We ran r²SCAN+rVV10 on monoclinic Bi3SICl2 (space group C2/m) and found that its crystal density is 6.20 g/cm^3, its formation energy ΔE_cp relative to the most competing phases is 48 meV atom⁻¹ and its cohesive energy is 2.75 eV per atom.
We ran r²SCAN+rVV10 on LuNbN2 (space group P63/mmc) and found that its crystal density is 10.62 g/cm^3, its formation energy ΔE_cp relative to the most competing phases is -49 meV atom⁻¹ and its cohesive energy is 7.07 eV per atom.
We ran DFT-r2SCAN on tetragonal Th2SiN2 (space group I4/mmm) and found that its crystal density is 8.20 g/cm^3, its formation energy ΔE_cp relative to the most competing phases is 174 meV atom⁻¹, its cohesive energy is 6.53 eV per atom and its density of states at the Fermi level is 0.31 per eV per atom.
We ran DFT-r2SCAN on tetragonal AuPbBi (space group I4mm) and found that its crystal density is 12.75 g/cm^3, its formation energy ΔE_cp relative to the most competing phases is 105 meV atom⁻¹, its cohesive energy is 2.81 eV per atom and its density of states at the Fermi level is 0.38 per eV per atom.
When BaPb2S3 (space group C2/m) is calculated with r²SCAN+rVV10, the crystal density is 6.32 g/cm^3 and the cohesive energy is 4.19 eV per atom.
We ran DFT-r2SCAN on orthorhombic LuOsB2 (space group Pnma) and found that its crystal density is 13.50 g/cm^3, its formation energy ΔE_cp relative to the most competing phases is -4 meV atom⁻¹, its cohesive energy is 6.89 eV per atom and its density of states at the Fermi level is 0.34 per eV per atom.
When cubic Ti3Si (space group Pm-3n) is calculated with DFT-r2SCAN, the crystal density is 4.58 g/cm^3, the cohesive energy is 5.13 eV per atom and the density of states at the Fermi level is 1.19 per eV per atom.
We ran r²SCAN+rVV10 on orthorhombic BiBr (space group Cmcm) and found that its crystal density is 6.80 g/cm^3, its formation energy ΔE_cp relative to the most competing phases is 87 meV atom⁻¹, its cohesive energy is 2.47 eV per atom and its density of states at the Fermi level is 0.04 per eV per atom.
When monoclinic TeSe5 (space group C2) is calculated with optB86b-vdW, the crystal density is 5.47 g/cm^3 and the formation energy ΔE_cp relative to the most competing phases is 4 meV atom⁻¹.
We ran r²SCAN+rVV10 on monoclinic BaThTe4 (space group C2/m) and found that its crystal density is 6.89 g/cm^3, its formation energy ΔE_cp relative to the most competing phases is -14 meV atom⁻¹, its cohesive energy is 4.58 eV per atom and its density of states at the Fermi level is 0.09 per eV per atom.
When cubic CoIrIn2 (space group Fm-3m) is calculated with DFT-PBEsol, the crystal density is 12.63 g/cm^3 and the density of states at the Fermi level is 0.32 per eV per atom.
We ran vdW-DF-cx on BaHgTeS (space group Cmc21) and found that its crystal density is 6.72 g/cm^3 and its formation energy ΔE_cp relative to the most competing phases is 1 meV atom⁻¹.